CoNi3Si8 in No. 12, under biaxial strain of -1% in the (100) plane by GFN1-xTB (tight binding) -> atomic volume 14.4 Å^3/atom
Sn3N2P2 in Pm by MACE-MPA-0 (machine-learned potential) -> formation energy per atom 0.25 eV/atom
Ti2Nb2Co5Ni in No. 123 by PBEsol (remark: doubtful: it includes the strain energy of another functional's geometry) -> formation energy per atom -0.17 eV/atom
ordered PtS0.75Se0.75Te0.5 in No. 6, uniaxial [010] strain of +1.6% by PBEsol -> DOS within ~0.4 eV of EF 0.244 states/eV per atom, E_strained − E_unstrained 2.084 meV atom⁻¹, σ_uniaxial (tensile > 0) 2.080 GPa